{"compound": "surface-hydroxylated anatase TiO2(001) (4.7 OH_t/nm²)", "system": "surface Ti atom (bonded to 6 O; 1.5 Å below the adsorbate-free surface's top heavy atom) beside intact adsorbed SiH2Cl2, 0.78 nm⁻² coverage", "method": "HSE06 ΔSCF on r2SCAN+rVV10 geometries", "remark": "its lab check passed, but had no case like this; the real surface's full reconstruction is left out; partly dissociated, with a bond stretched by over 18%; less sure for a transition metal in a compound", "core-level Ti 2p3/2 binding-energy shift (relative to the substrate's own line) [eV]": -0.20}